ordered Ge0.25Si0.75 (R3m), (11-20) surface plane, 15.5 Å slab, dangling bonds saturated with H by HSE06@PBE => theoretical band gap 1.4 eV
NaMgAs (P4/nmm), (001) surface plane, 14.2 Å thin film by rev-vdW-DF2 => theoretical band gap 1.0 eV
Li2SbNbO6 (R-3), (11-20) surface, 7.8 Å film by DFT-PBE => surface energy 1.2 J/m²
ordered Na0.5Li0.5S (P3m1) by hybrid DFT (HSE06) => theoretical widest gap near the Fermi level 2.146 eV, theoretical gap between filled and empty levels 2.146 eV
TiO2(B) (C2/m), (100) surface, 17.6 Å film by vdW-DF-cx => surface energy 1.0 J/m² [experiment: TiO2 (rutile, P42/mnm): mean surface energy = 2.2 J/m² (calorimetry)]
WTiN2 (P-3m1), (10-10) surface plane, 7.3 Å thin film by DFT-PBE => surface energy 2.1 J/m²
InGa2AlO6 (R3) by mBJ => mean electron mass 0.34 electron masses
Sc3InGa2N6 (Cm), C atom occupying a N lattice site (C(N)) (next to 1 Ga and 5 Sc), substituted fraction x = 1/12 by DFT (r2SCAN) => substitution energy 4.0 eV
CoNiSi4 (Fddd), neutral O at an interstitial site (O(i)), relative to the pure elements, supercell of 24 atoms by DFT-PBE (remark: doubtful) => defect formation energy -0.5 eV
TiNbO4 (I-4m2), (100) surface plane, 3.9 Å thin film by DFT-PBE => density of states within about 0.2 eV of the Fermi level 0.387 states/eV per atom
WMoCuAl5 (P4/mmm) by PET-MAD-S 1.6 (machine-learned potential) => energy of formation -0.2 eV per atom
TiPtSSe3 (P3m1) by PBE+D3(BJ) => lattice constant a 3.603 Å, lattice constant c 10.73 Å